[r2SCAN+U] NaDyNiWO6 (space group P2_1), at 300 kelvin: median free path (heat carriers) = 55 nm, median speed (heat carriers) = 2.8 km/s, median lifetime (heat carriers) = 17 ps
[DFT-r2SCAN] Sr3Al2MoO9 (space group P-3m1), at 300 kelvin: lattice thermal conductivity within one 100 nm grain (a) = 6.4 W/(m K), lattice thermal conductivity within one 100 nm grain (b) = 6.4 W/(m K), lattice thermal conductivity within one 100 nm grain (c) = 6.1 W/(m K)
[DFT-r2SCAN] Ag2CrV2S6 (space group C2/m) (remark: has imaginary modes): most imaginary phonon frequency = -134 cm-1
[HSE06 with spin–orbit coupling] Sr2SnTe3 (space group Immm): undoped carriers of each sign (900 K) = 1.1e+16 per cm³